First-principles data

Calculations on Na-doped polar orthorhombic Hf0.5Zr0.5O2 (Pca2₁) with Na on 6.25% of cation sites and charge-compensating vacancies on 4.69% of O sites (cell and ions relaxed to zero stress, single Hf15Zr15Na2O61 SQS cell) with r2SCAN+rVV10 yield a CN_eff(Na) of 5.2, an average bond distance of Na to its bonded neighbors of 2.295 Å, a CN_eff(Hf) of 6.4, an average bond distance of Hf to its bonded neighbors of 2.119 Å, a CN_eff(Zr) of 6.5 and an average bond distance of Zr to its bonded neighbors of 2.137 Å.